Computed values

the reaction CH3CH2CH2C* → CH3CH2CHC* + H* on Ir(111) | rev-vdW-DF2 | r(C···H) of the scissile bond in the transition structure 1.55 Å | rigid-slab imaginary frequency at the first-order saddle point, given as a positive number 664 cm⁻¹ | Bader charge on the adsorbate in the transition state (net) -0.18 e | ZPE correction to the forward barrier -0.15 eV
Ru(CH3C(CH)C(CH2)CH3) adsorbed on Ru/Si-terminated CsCl-type RuSi(110) | optB88-vdW//rev-vdW-DF2 (remark: the same calculation in rev-vdW-DF2 missed its lab check) | formation energy w.r.t. Ru(s) + CH4(g) + H2(g) 5.83 eV
otherwise hydrogen-covered (0001) face of 4H-SiC with bilayer steps, reaction H2(g) + Cl* → H* + HCl(g) (exchange with a surface group; the two bonds swap partners) at a surface C atom at a step's edge, a neighbouring C bears H, 2.62 nm² cell | transition-state theory on rev-vdW-DF2//r2SCAN+rVV10 (remark: not checked against measurements; other bonds change too) | log10 r (r in s⁻¹ per free site), from the gas phase at 1 Torr and 1100 °C -3.7 | log10 r (r in s⁻¹ per free site), from the gas phase at 1 Torr and 1350 °C -2.3 | log10 r (r in s⁻¹ per free site), from the gas phase at 1 Torr and 1600 °C -1.3
BN in F-43m, Ca on B's site at the coherent twin boundary on (111), a rotation twin, charge -1 | HSE06 on r2SCAN geometries (remark: not checked against measurements) | dopant segregation energy at the site closest to the fault plane, taken from the side of the polar fault with the lower dopant energy, negative values meaning segregation is favored -0.142 eV | minimum segregation energy over sites near the planar fault, for the side of the polar fault on which the defect has the lower energy, negative if bound to the fault -0.784 eV
RP-phase Sr4Ti3O10, (001) film at -1% biaxial strain, space group Cmce, the ideal Ruddlesden-Popper cell's axes a ≤ b, single domain at 0 K and fixed strain | r2SCAN+rVV10 with PBEsol's Born charges and ε∞ (remark: this method missed its lab check) | out-of-plane dielectric constant between fields of ±1 MV/cm 42.7 | out-of-plane polarization change ΔP⊥ under an applied field of 1 MV/cm 3.69 μC cm⁻² | out-of-plane Wst at 1 MV/cm 1.84 J/cm³
gas-phase dissociative ionization e⁻ + SiH(NHtBu)2 → Si(NHtBu)2 + H⁺ + 2 e⁻ | PBE0-D3(BJ)//ωB97X-D3(BJ) (remark: not checked against measurements) | thermodynamic energy threshold E_thr at 0 K 15.41 eV
CH2OH adsorbed on ethylbenzene-precovered Mo(110) (1.7 PhEt/nm²), 1.75 nm² cell, PhEt: ethylbenzene | rev-vdW-DF2 (remark: the search may have missed a lower arrangement of the layer) | Bader net charge Q_ads -0.57 e | work function change upon adsorption, ΔΦ -0.10 eV | highest harmonic vibrational frequency of the adsorbate 3511 cm⁻¹
otherwise clean GaN(10-10), reaction H* + H* → H2(g) (recombinative desorption) at two bonded surface atoms (Ga-H and N-H), 1.32 nm² cell | ωB97M-V//r2SCAN+rVV10 (remark: r2SCAN+rVV10 missed its lab check on barriers) | Ea 2.68 eV | reverse activation barrier measured from the adsorbed final state 0.84 eV
a-Si3N4 with 4.3 NH2/nm² and 4.3 NH/nm², reaction N-H* + Ru(tmm)(CO)3 → N-Ru(CO)3(tmm·H)* (Ru(tmm)(CO)3 = tricarbonyl(trimethylenemethane)ruthenium) at a full inhibitor layer of benzoic acid (bound by PhCOOH + NH2* → C7H5O2* + NH3; 4.3 per nm²), 1.16 nm² cell | r2SCAN+rVV10 (remark: not checked against measurements; from a constrained structure, not a true saddle; its edge-sharing tetrahedra may be unusually reactive; one patch of a glass that a learned potential made; the slab has a lower form) | ETS − E(separated reactants) 4.33 eV | activation barrier relative to the adsorbed state 4.82 eV | ETS(inhibited) − ETS(uninhibited), each at its best site 3.96 eV
amorphous RuO2 film on Ru(0001) bearing 3.8 OH/nm² (model of the native oxide on Ru), reaction MoOCl4 → MoOCl3* + Cl*, 1.57 nm² cell | rev-vdW-DF2//r2SCAN+rVV10 (remark: r2SCAN+rVV10 missed its lab check on barriers; a lower path may exist; a structure isn't fully relaxed; its electronic state is in doubt; one patch of a glass that a learned potential made) | ETS − E(separated reactants) -1.00 eV
O interstitial inside the layer of free-standing monolayer 2H-MoS2 | HSE06 (remark: the same atoms are lower as another defect; such values missed their lab check) | (+1/0) defect level above the top of the valence band -0.11 eV | (+1/0) defect level below the bottom of the conduction band 2.34 eV | ε(+1/0) − E_vac -6.49 eV | (0/−1) defect level above the top of the valence band 2.51 eV | (0/−1) defect level below the bottom of the conduction band -0.29 eV | ε(0/-1) − E_vac -3.87 eV
amorphous ternary oxide containing indium and zinc in a mole ratio of 1 to 3, Zn atom (neighbours O at 1.93, 1.93, 2.00 and 2.00 Å; nearest metal Zn at 2.82 Å; 2.71 Å from the defect) at an O vacancy holding two H (charge +1; as two H on metals; the missing O was bonded to 4 Zn; nearest metals Zn at 1.7 Å, Zn at 2.0 Å, Zn at 2.5 Å, Zn at 3.2 Å and Zn at 3.5 Å) | LAK on r2SCAN geometries (remark: a learned potential made the glass; the structure isn't a minimum in HSE06; this form is never the stable one in HSE06) | s contribution to the local spin moment in the PAW sphere -0.002 electrons | p-orbital spin population in the atom's PAW sphere -0.002 electrons | d spin density integrated over the atom's PAW sphere 0.004 electrons